Simulation summary

| Formula | Symmetry | Case | Theory | Remark | Result |
|---|---|---|---|---|---|
| Ga2 Ir2 La1 | I4/mmm, No. 139 | - | MACE-MPA-0 (machine-learned potential) | - | cell volume per atom 19 Å^3/atom |
| Au1 C2 Cu1 V4 | P-6m2, No. 187 | - | HSE | - | electronic density of states near the Fermi level (within about 0.2 eV) 0.550 states/eV per atom |
| Co1 Ge2 Ir1 | Pmn21, No. 31 | - | MS-PBEl | - | electronic density of states near the Fermi level (within about 0.2 eV) 0.686 states/eV per atom |
| Al2 Co2 Ni1 Pt1 | P4mm, No. 99 | - | r²SCAN | without LO-TO splitting | highest phonon wavenumber at q = 0 (without LO–TO splitting) 391 cm-1 |
| MgZn2S2Se | P3m1 | - | GGA-PBEsol | - | theoretical minimum direct band gap 1.631 eV |
| Bi2 Sn1 Zn1 | I-42d, No. 122 | uniaxial strain ε = +1.5% along [001] | DFT-LDA | - | electronic density of states near the Fermi level (within about 0.2 eV) 0.119 states/eV per atom; strain energy 0.855 meV/atom; uniaxial stress σ (positive in tension) 0.574 GPa |
| ordered TlGaSe1.5Te0.5 | R3m, No. 160 | +0.8% equibiaxial strain in (0001) | rVV10 | without LO-TO splitting | highest phonon wavenumber at q = 0 (without LO–TO splitting) 256 cm-1 |
| S1 Sc4 | R-3m, No. 166 | - | GGA-PBEsol | - | electronic density of states near the Fermi level (within about 0.2 eV) 1.319 states/eV per atom |
| Ag1 Cu1 Ge1 S4 Zn1 | I-4, No. 82 | - | GGA-PBEsol | - | bulk elastic modulus 78 GPa |
| AuZnGe | F-43m | - | SevenNet-l3i5 (machine-learned potential) | - | longitudinal wave velocity of the polycrystalline aggregate 2.977 km/s; transverse elastic wave velocity in the polycrystal 0.540 km/s; elastic Debye temperature θD 68.17 K |
| I1 Sb1 Zn1 | Cmcm, No. 63 | - | r2SCAN+D3(BJ) | - | lattice parameter a 4.598 Å; b 21.15 Å; c-axis length 4.169 Å; calculated density 5.144 g/cm3; mean nearest-neighbour distance 2.631 Å |
| O2 Pb1 Sr1 | Pmc21, No. 26 | - | rVV10 | - | cell volume per atom 18 Å^3/atom |
| Ag2 Al3 La1 | P6/mmm, No. 191 | - | r²SCAN | - | calculated density 6.097 g/cm3; mean nearest-neighbour distance 2.804 Å; lattice parameter a 5.598 Å; c-axis length 4.371 Å; mean distance between the silver site and the 6 closest atoms 2.718 Å |
| Ag2 Cu1 Sc1 | P4mm, No. 99 | - | GGA-PBEsol | - | bulk elastic modulus 109 GPa |
| ordered In0.5Ga0.25Al0.25Sb0.75As0.25 | P1, No. 1 | -1% equibiaxial strain in (001) | PET-MAD-S 1.6 (machine-learned potential) | - | cell volume per atom 30 Å^3/atom |
| As2 Ba1 O8 Pt1 | C2/m, No. 12 | - | GGA-PBEsol | - | lowest Γ-point phonon frequency excluding acoustic modes (imaginary reported as negative) 45.69 cm-1; mean clamped-ion dielectric constant 4.141; polarization-averaged long-wavelength refractive index 2.035 |
| In2S (indium(I) sulfide) | P-3m1, No. 164 | - | HSE | - | cell volume per atom 26 Å^3/atom |
| In2 Lu1 N4 Sc1 | P2/m, No. 10 | - | GGA-PBEsol | - | lowest Γ-point phonon frequency excluding acoustic modes (imaginary reported as negative) 99.37 cm-1; mean clamped-ion dielectric constant 9.109; isotropic average of the lattice thermal conductivity tensor at 300 K 9.414 W m⁻¹ K⁻¹; average κL at 300 K (isotopically pure) 9.419 W m⁻¹ K⁻¹; polarization-averaged long-wavelength refractive index 3.018 |
| P2 Pd2 Zr1 | P-3m1, No. 164 | - | MS-B86bl | - | electronic density of states near the Fermi level (within about 0.2 eV) 0.618 states/eV per atom |
| Cd2 O8 Zr3 | C2/m, No. 12 | under uniaxial strain of -2.4% in the [001] direction, other dimensions fixed | PET-MAD-S 1.6 (machine-learned potential) | - | strain energy 6.652 meV/atom; uniaxial stress σ (positive in tension) -6.256 GPa |
| F3 Rb1 Ta1 | Pm-3m, No. 221 | - | r2SCAN+SOC | - | electronic density of states near the Fermi level (within about 0.2 eV) 1.016 states/eV per atom |
| ordered CdS0.25Se0.75 | Pmn21, No. 31 | P = 6 GPa | GGA-PBEsol | - | lowest Γ-point phonon frequency excluding acoustic modes (imaginary reported as negative) 16.41 cm-1 |
| Al5 Ga2 P7 | R3m, No. 160 | - | PET-OMat-S+D3(BJ) (machine-learned potential) | - | cell volume per atom 20 Å^3/atom |
| Ag1 Ga1 Sc1 | P-6m2, No. 187 | uniaxial strain ε = +1.5% along [1-100] | GGA-PBEsol | without LO-TO splitting | highest phonon wavenumber at q = 0 (without LO–TO splitting) 214 cm-1 |